Calculated properties

| Compound | Symmetry | Functional | Remark | Formation energy [eV/atom] |
|---|---|---|---|---|
| VSe2 | P-3m1 | optB88-vdW | doubtful: it includes the strain energy of another functional's geometry | -0.70 |